Computed values

Si_i near the SiO2/Si3N4 interface, 6.6 Å into the amorphous Si3N4 from interface 2, bonded to 4 N at charge +4, bonded to 1 H + 2 N + 1 Si at charge -2 by HSE06 (remark: one site in one model; a metastable level; its rebonding leaves an atom further out short of a bond; the defect moves or rebonds away from this site; not converged with the cell's size; this method missed its lab check; includes rebonding) → vertical level above valence band of amorphous Si3N4 (charge 0 to +1) 0.35 eV, relaxation energy after the vertical transition (charge 0 to +1) 1.36 eV, mass-weighted displacement ΔQ between the charge states (+1/0) 10.8 amu^½ Å